DFT results

ordered K$_{0.5}$Na$_{0.5}$S (P6$_3$/mmc, No. 194)
functional: r²SCAN's harmonic phonons, and in part a learned potential's expansion of a structure that it relaxed and DFT didn't
zero-point renormalisation (ZPR) of the bandgap using r2SCAN phonons: -219 meV
band gap renormalization at 300 K relative to the static lattice (r2SCAN phonons): -331 meV
band gap temperature coefficient near 300 K (r2SCAN phonons): -0.670 meV/K

Na$_3$LaO$_3$ (Pm$\bar{3}$m, No. 221)
functional: r²SCAN's harmonic phonons, and in part a learned potential's expansion of a structure that it relaxed and DFT didn't
zero-point renormalisation (ZPR) of the bandgap using r2SCAN phonons: -377 meV
band gap renormalization at 300 K relative to the static lattice (r2SCAN phonons): -403 meV
band gap temperature coefficient near 300 K (r2SCAN phonons): -0.226 meV/K